First-principles data

## gaseous TeOBr⁺, singlet, cation of: bromooxotellurium
ωB97X-D3(BJ) results
ZPE correction: 0.094 eV

## gaseous GeH2Cl2⁺, doublet, cation of: dichlorogermane
ωB97X-D3(BJ) results
ZPE correction: 0.507 eV
lowest vibrational frequency in the harmonic approximation: 217 cm^-1
harmonic wavenumber of the highest-frequency mode: 2323 cm^-1

## gaseous V(O)H, name: hydridooxovanadium
ωB97X-D3(BJ) results
ZPE correction: 0.194 eV

## gaseous ZnEt(OSiMe3), name: ethyl(trimethylsiloxo)zinc
ωB97X-D3(BJ) results
ZPE correction: 4.919 eV